Simulation summary

| formula | case | theory | remark | mean energy of the third-lowest majority-spin Mo d level in the conduction band (above the valence band edge) [eV] | bottom of the third-lowest majority-spin Mo d level in the conduction band (above the valence band edge) [eV] | top of the third-lowest majority-spin Mo d level in the conduction band (above the valence band edge) [eV] | filling of the third-lowest majority-spin Mo d level in the conduction band [%] | share on Mo of the third-lowest majority-spin Mo d level in the conduction band [%] |
|---|---|---|---|---|---|---|---|---|
| Mo-doped ZnO (P63mc, 6.25% of Zn sites substituted, 2.6×10²¹ cm⁻³) | periodic array of neutral dopants, at the undoped r2SCAN lattice, no spin-orbit coupling | HSE06 on r2SCAN geometries | not checked against measurements; its carriers are neither clearly free nor bound | 5.16 | 4.66 | 5.27 | 0.0 | 56 |